First-principles data

Within r2SCAN, orthorhombic Zr$_2$CuGa$_3$ [Fmmm] is found to have a mean imaginary dielectric constant ε₂ due to interband transitions at wavelengths of 800 to 2500 nm of 26.

Within r2SCAN, beta-PaH3 [Pm-3n] is found to have a volume-specific absorption cross-section σ$_{abs}$/V of a small sphere in H₂O (400–700 nm) of 21 μm²/μm³ and a volume-specific absorption cross-section σ$_{abs}$/V of a small sphere in H₂O (700–1350 nm) of 11 μm²/μm³.

monoclinic Bi$_2$ZnPtO$_6$ [P2$_1$/c] was studied in r2SCAN, where its EFG tensor eigenvalue V$_{zz}$ for Bi equals -19.3 ×10²¹ V/m², its asymmetry parameter η of the Bi EFG tensor equals 0.73, its Bi quadrupolar coupling magnitude equals 197 MHz, its highest zero-field quadrupole resonance frequency of the Bi nuclei equals 31.4 MHz, its EFG tensor eigenvalue V$_{zz}$ for Zn equals 2.66 ×10²¹ V/m² and its asymmetry parameter η of the Zn EFG tensor equals 0.99.

Within r2SCAN, monoclinic Tb$_4$Fe$_3$B$_6$ [C2/m] is found to have a net magnetic moment excluding 4f moments of 0.00 μB per formula unit.